First-principles data

Task: estimate the r2SCAN+SOC result for the (110) surface plane of tetragonal Cu4Pd5W (space group P4/mmm) (film 3.9 angstroms in thickness).
Answer: electronic DOS in a window of about ±0.2 eV centered on the Fermi energy 0.676 states/eV per atom

Task: estimate the HSE result for the (10-11) surface plane of rhombohedral Pd2SnTi2 (space group R-3m) (film 3.7 angstroms in thickness).
Answer: electronic DOS in a window of about ±0.2 eV centered on the Fermi energy 0.461 states/eV per atom, spin polarization near the Fermi level -8.74 % and maximum atom-resolved spin moment 0.919 μ_B